Task: estimate the r²SCAN+rVV10 result for the reaction Hf(HCOO)* + F* + HCOOH(g) → Hf(HCOO)2* + HF(g) at the added Hf atom (originally bonded to 6 F) on HfF4(100) slab with one more HfF4 unit (surface unit cell of 1.52 nm²) (remark: not checked against measurements).
Answer: ΔE of ligand uptake -0.61 eV

Q: What does r²SCAN+rVV10 give for the reaction Cd(HCOO)* + F* + HCOOH(g) → Cd(HCOO)2* + HF(g) at a top Cd atom (originally bonded to 7 F) on CdF2(111) (1.50 nm² cell) (remark: not checked against measurements; a state may be metastable)?
A: The ΔE of ligand uptake is -0.28 eV.

Q: What does RPBE//r²SCAN+rVV10 give for the reaction Ga(dmae)2* + Hdmae(g) → Ga(dmae)3* + H* (on O) (dmae = 2-dimethylaminoethoxide) at a top Ga atom (originally bonded to 3 O) on clean β-Ga2O3(010) (surface unit cell of 1.37 nm²) (remark: not checked against measurements; a state may be metastable; crowded by its periodic images; the surface is metastable, as it has a lower form)?
A: The ΔE of ligand uptake is 0.78 eV.

Task: estimate the rev-vdW-DF2//r²SCAN+rVV10 result for the reaction Mn(THF)* + THF(g) → Mn(THF)2* at a top Mn atom (originally bonded to 5 Cl) on MnCl2(10-14) (1.58 nm² cell) (remark: not checked against measurements; a state may be metastable).
Answer: ΔE of ligand uptake -0.43 eV

Q: What does r²SCAN+rVV10 give for the reaction Zr(py)* + pyridine(g) → Zr(py)2* (py = pyridine) at a top Zr atom (originally bonded to 6 F; already out on the surface, 6.4 Å from its lattice site) on surface-fluorinated monoclinic ZrO2(-111) (F coverage: 18.0 atoms/nm²) (surface: rebuilt, cell area: 1.33 nm²) (remark: not checked against measurements; crowded by its periodic images; includes a rearrangement of the surface; the surface has many rebuilt forms, and lower ones may exist; the surface is metastable, as it has a lower form)?
A: The ΔE of ligand uptake is -1.82 eV.

Task: estimate the r²SCAN+rVV10 result for the reaction Sr(acnac)* + F* + Hacnac(g) → Sr(acnac)2* + HF(g) (acnac = 4-iminopent-2-en-2-olate) at a top Sr atom (originally bonded to 7 F) on SrF2 (111) (surface unit cell of 1.29 nm²) (remark: not checked against measurements).
Answer: ΔE of ligand uptake 0.80 eV

Q: What does RPBE//r²SCAN+rVV10 give for the reaction Zr(CH3COO)* + F* + CH3COOH(g) → Zr(CH3COO)2* + HF(g) at the added Zr atom (originally bonded to 6 F) on β-ZrF4(100) bearing one additional ZrF4 unit (surface unit cell of 1.54 nm²) (remark: not checked against measurements)?
A: The ΔE of ligand uptake is 0.15 eV.

Q: What does RPBE//r²SCAN+rVV10 give for the reaction Hf(OH)2* + Cl* + H2O(g) → Hf(OH)3* + HCl(g) at a top Hf atom (originally bonded to 4 O and 3 Cl) on HfO2(-111) (monoclinic, chlorinated surface, 9.2 Cl/nm²) (surface unit cell of 1.31 nm²) (remark: not checked against measurements; a state may be metastable; includes the strain of a crowded layer; may include a rearrangement of the surface)?
A: The ΔE of ligand uptake is 0.10 eV.

Task: estimate the HSE06-D3(BJ)//r²SCAN+rVV10 result for the reaction Al(PEt3)* + PEt3(g) → Al(PEt3)2* at the added Al atom (originally bonded to 5 F) on α-AlF3(01-12) with one added AlF3 unit (1.92 nm² cell) (remark: not checked against measurements; a state may be metastable).
Answer: ΔE of ligand uptake -1.70 eV

Q: What does rev-vdW-DF2//r²SCAN+rVV10 give for the reaction La(CF3COO)* + Cl* + CF3COOH(g) → La(CF3COO)2* + HCl(g) at a top La atom (originally bonded to 8 Cl) on LaCl3(10-10) (1.96 nm² cell) (remark: not checked against measurements)?
A: The ΔE of ligand uptake is -0.15 eV.

Task: estimate the RPBE//r²SCAN+rVV10 result for the reaction Pd* + Cl* + H(Me2amd)(g) → Pd(Me2amd)* + HCl(g) (Me2amd = N,N'-dimethylacetamidinate) at a top Pd atom (originally bonded to 4 Cl) on α-PdCl2(110) (1.55 nm² cell) (remark: not checked against measurements).
Answer: ΔE of ligand uptake 0.52 eV

Q: What does rev-vdW-DF2//r²SCAN+rVV10 give for the reaction YCl* + F* + HCl(g) → YCl2* + HF(g) at the added Y atom (originally bonded to 6 F) on YF3(010) with one added YF3 unit (1.66 nm² cell) (remark: not checked against measurements)?
A: The ΔE of ligand uptake is 0.36 eV.

Q: What does HSE06-D3(BJ)//r²SCAN+rVV10 give for the reaction Mg* + F* + Hdmae(g) → Mg(dmae)* + HF(g) (dmae = 2-dimethylaminoethoxide) at a top Mg atom (originally bonded to 5 F) on MgF2(110) (1.58 nm² cell) (remark: not checked against measurements)?
A: The ΔE of ligand uptake is -0.60 eV.

Task: estimate the ωB97M-V//r²SCAN+rVV10 result for the reaction Ni* + PMe3(g) → Ni(PMe3)* at a top Ni atom (originally bonded to 5 F) on NiF2 (110) (surface unit cell of 1.20 nm²) (remark: not checked against measurements).
Answer: ΔE of ligand uptake -2.06 eV

Q: What does rev-vdW-DF2//r²SCAN+rVV10 give for the reaction NiCl2* + PMe3(g) → NiCl2(PMe3)* at a top Ni atom (originally bonded to 5 O) on bare NiO(100) (1.38 nm² cell) (remark: not checked against measurements)?
A: The ΔE of ligand uptake is -1.66 eV.

Q: What does HSE06-D3(BJ)//r²SCAN+rVV10 give for the reaction Sc* + PEt3(g) → Sc(PEt3)* at a top Sc atom (originally bonded to 5 F) on ScF3(100) at its fivefold site (surface unit cell of 1.62 nm²) (remark: not checked against measurements; includes a rearrangement of the surface)?
A: The ΔE of ligand uptake is -1.91 eV.

Task: estimate the ωB97M-V//r²SCAN+rVV10 result for the reaction HfH2* + F* + H2(g) → HfH3* + HF(g) at a top Hf atom (originally bonded to 6 F) on amorphous HfOF2 (1.39 nm² cell) (remark: not checked against measurements; one site of one small amorphous model).
Answer: ΔE of ligand uptake 1.36 eV

Q: What does rev-vdW-DF2//r²SCAN+rVV10 give for the reaction Sn(OH)2* + F* + H2O(g) → Sn(OH)3* + HF(g) at a top Sn atom (originally bonded to 6 F) on SnF4(001) (1.65 nm² cell) (remark: not checked against measurements)?
A: The ΔE of ligand uptake is -0.13 eV.

Q: What does HSE06-D3(BJ)//r²SCAN+rVV10 give for the reaction In* + DME(g) → In(DME)* (DME = 1,2-dimethoxyethane) at a top In atom (originally bonded to 6 F) on InF3 (01-12) (surface unit cell of 1.17 nm²) (remark: not checked against measurements)?
A: The ΔE of ligand uptake is -1.11 eV.

Q: What does r²SCAN+rVV10 give for the reaction TiH2* + F* + H2(g) → TiH3* + HF(g) at a top Ti atom (originally bonded to 4 O and 2 F) on fluorinated anatase TiO2(101), with 10.3 F per nm² (1.16 nm² cell) (remark: not checked against measurements; a state may be metastable)?
A: The ΔE of ligand uptake is 2.70 eV.

Task: estimate the rev-vdW-DF2//r²SCAN+rVV10 result for the reaction NiCl2* + pyridine(g) → NiCl2(py)* (py = pyridine) at the added Ni atom (originally bonded to 3 Ni) on Ni(111) with an adatom (1.30 nm² cell) (remark: not checked against measurements; a state may be metastable).
Answer: ΔE of ligand uptake -1.68 eV

Task: estimate the RPBE//r²SCAN+rVV10 result for the reaction YI* + F* + HI(g) → YI2* + HF(g) at a top Y atom (originally bonded to 3 O and 3 F) on fluorinated bixbyite Y2O3(111) with 3.1 F/nm² (surface unit cell of 1.94 nm²) (remark: not checked against measurements; a state may be metastable).
Answer: ΔE of ligand uptake 0.57 eV

Q: What does HSE06-D3(BJ)//r²SCAN+rVV10 give for the reaction Pb(C2H5)* + F* + Zn(C2H5)2(g) → Pb(C2H5)2* + ZnF(C2H5)(g) at a top Pb atom (originally bonded to 7 F) on PbF2(111) in the β phase (surface unit cell of 1.35 nm²) (remark: not checked against measurements; a state may be metastable; includes a rearrangement of the surface; may include a rearrangement of the surface)?
A: The ΔE of ligand uptake is 0.74 eV.

Q: What does r²SCAN+rVV10 give for the reaction Cu* + TMEDA(g) → Cu(TMEDA)* (TMEDA = tetramethylethylenediamine) at a top Cu atom (originally bonded to 3 Cl) on CuCl (110) (surface unit cell of 1.60 nm²) (remark: not checked against measurements; the whole slab distorted, so it may not be the real surface)?
A: The ΔE of ligand uptake is -1.56 eV.